Formula; System; Method; Remark; Result
thermal ALD of Ni2Si on Ni-terminated δ-Ni2Si(100) (axes b < a < c) from Ni(iPr-dad)2, then Si2H6; doses: 10 Pa for 2 s then 100 Pa for 10 s, with 5 s purges, iPr-dad: 1,4-diisopropyl-1,4-diazabutadiene; a mean-field microkinetic model on rev-vdW-DF2 (worse than guessing on published processes); "this model missed its lab check; growth from the precursor alone may be false; the model has no sink for the precursor's carbon, so any that stays limits growth; saturation is unsure, as dense layers rebuild the surface; no growth of Ni2Si, with solid C favoured; that may be false, as this functional puts deposition too far uphill"; "net Ni growth per cycle (300 °C) 0.00 atoms/nm²; net Si growth per cycle (300 °C) 0.00 atoms/nm²; net Ni growth per cycle (400 °C) 0.00 atoms/nm²; net Si growth per cycle (400 °C) 0.00 atoms/nm²"
thermal atomic layer deposition of NiSi2 from Ni(PF3)4 followed by SiH3Cl on the Si-terminated NiSi2(111) surface; doses: 10 Pa for 2 s then 100 Pa for 10 s, with 5 s purges; a mean-field microkinetic model on RPBE//rev-vdW-DF2 (worse than guessing on published processes); "this model missed its lab check; no growth of NiSi2; that may be false, as this functional puts deposition too far uphill"; "net Ni growth per cycle (100 °C) 0.00 atoms/nm²; net Si growth per cycle (100 °C) 0.00 atoms/nm²; net Ni growth per cycle (200 °C) 0.00 atoms/nm²; net Si growth per cycle (200 °C) 0.00 atoms/nm²; net Ni growth per cycle (300 °C) 0.00 atoms/nm²; net Si growth per cycle (300 °C) 0.00 atoms/nm²"
thermal ALD of NiSi on Ni/Si-terminated NiSi(111) from Ni(dmap)2, then SiH4; doses: 10 Pa for 2 s then 100 Pa for 10 s, with 5 s purges, dmap: 1-dimethylamino-2-propoxide; a mean-field microkinetic model on rev-vdW-DF2 (worse than guessing on published processes); "this model missed its lab check; the precursor already loosens a ligand as it lands; the model has no sink for the precursor's carbon, so any that stays limits growth; saturation is unsure, as dense layers rebuild the surface; no growth of NiSi, with solid C favoured; that may be false, as this functional puts deposition too far uphill; not yet steady"; "net Ni growth per cycle (200 °C) 0.011 atoms/nm²; net Si growth per cycle (200 °C) 0.021 atoms/nm²"